First-principles data

amorphous SiBCN with 8% H (modelled as Si28B24N54C8H10), one Kr atom, at one cell's lowest site, centred 2.99 Å from the nearest atom of the undisturbed glass, closest contact Kr to H 2.99 Å by PBE0-D3(BJ) on r2SCAN+rVV10 geometries (remark: not checked against measurements; the glass is a bond-switching model) → energy of solution from the gas phase (negative if energetically favourable) -0.33 eV
Tl interstitial in hydrogenated amorphous silicon nitride (a-SiN:H, 20 at.% H), charge q = +3, E$_F$ − E$_{VBM}$ = E$_g$/2, mean of the per-cell minimum-energy sites by r2SCAN+rVV10 on r2SCAN geometries (remark: not checked against measurements; the glass is a bond-switching model; the guest binds to a flaw of the glass in some cells) → dissolution energy relative to bulk Tl 4.16 eV, solution energy with a gas-phase Tl atom as reference 1.81 eV